Computed values

* eta-AuSn₄ (001) surface [Ccce, #68], 9.8-Å-thick slab: DFT (PBE) mean nearest-neighbour (NN) spacing 2.829 Å, film thickness measured between the outermost atomic centers 8.854 Å, minimum nearest-neighbour distance 2.769 Å
* PbBr₂ (100) surface [P4₂/mnm, #136], 14.1-Å-thick slab: DFT (PBEsol) mean nearest-neighbour (NN) spacing 2.895 Å, film thickness measured between the outermost atomic centers 12.43 Å, minimum nearest-neighbour distance 2.853 Å
* InN (112̄0) surface, 5.4-Å-thick slab: DFT (PBE) mean nearest-neighbour (NN) spacing 2.116 Å, film thickness measured between the outermost atomic centers 3.680 Å, minimum nearest-neighbour distance 2.087 Å
* AuAgAl (112̄0) surface [R3m, #160], 7.4-Å-thick slab: DFT (PBEsol) mean nearest-neighbour (NN) spacing 2.593 Å, film thickness measured between the outermost atomic centers 5.974 Å, minimum nearest-neighbour distance 2.548 Å
* L12-ordered CoPd₃ (111) surface, 4.5-Å-thick slab: DFT (PBE) mean nearest-neighbour (NN) spacing 2.579 Å, film thickness measured between the outermost atomic centers 2.279 Å, minimum nearest-neighbour distance 2.579 Å
* alpha-MoB2 [P6/mmm], (11-20) surface, 7.5 Å film: r2SCAN meta-GGA mean nearest-neighbour (NN) spacing 1.938 Å, film thickness measured between the outermost atomic centers 6.155 Å, minimum nearest-neighbour distance 1.683 Å
* PdPtSi₂ (100) surface [Pmn2₁, #31], 3.6-Å-thick slab: DFT (PBE) mean nearest-neighbour (NN) spacing 2.433 Å, film thickness measured between the outermost atomic centers 2.578 Å, minimum nearest-neighbour distance 2.433 Å
* Sc₃Al₂N₅ (100) surface [C2/m, #12], 13.2-Å-thick slab: DFT (PBEsol) mean nearest-neighbour (NN) spacing 2.029 Å, film thickness measured between the outermost atomic centers 12.04 Å, minimum nearest-neighbour distance 1.856 Å
* Co (001) surface [Fd3̄m, #227], 7.6-Å-thick slab: DFT (PBE) mean nearest-neighbour (NN) spacing 2.342 Å, film thickness measured between the outermost atomic centers 6.466 Å, minimum nearest-neighbour distance 2.183 Å
* ScGeSbTe₄ [R3m, #160], 2D sheet, 1 layer thick: rev-vdW-DF2 mean nearest-neighbour (NN) spacing 2.929 Å, distance between the outermost atomic planes 10.63 Å, lattice parameter a 4.187 Å
* Zr₃Ga₂ (100) surface [P4/mbm, #127], 3.6-Å-thick slab: DFT (PBEsol) mean nearest-neighbour (NN) spacing 2.770 Å, film thickness measured between the outermost atomic centers 2.143 Å, minimum nearest-neighbour distance 2.653 Å
* Fe₃Co₂Pt (110) surface [P4/mmm, #123], 7.8-Å-thick slab: DFT (PBE) mean nearest-neighbour (NN) spacing 2.452 Å, film thickness measured between the outermost atomic centers 6.036 Å, minimum nearest-neighbour distance 2.377 Å